First-principles data

With r²SCAN+rVV10, we obtain for IK (P6_3/mmc, #194) a density of 2.56 g cm⁻³ and an atomisation energy per atom of 2.79 eV atom⁻¹. Experiment gives IK (Fm-3m) a cohesive energy of 2.7 eV per atom. Experiment gives IK (cubic, Fm-3m) a density of 3.13 g/cm³ (specific gravity).